## MnFeCo6B4 in Amm2
DFT-PBEsol results
density of states within about 0.4 eV of the Fermi level: 0.924 states/eV per atom
spin polarisation near the Fermi level: -33.03 %
shear modulus (Hill average): 120.6 GPa
Young's modulus (Hill average): 314.2 GPa
highest zone-centre vibration of the computed cell: 571.2 cm⁻¹
largest spin moment on one atom: 2.138 μB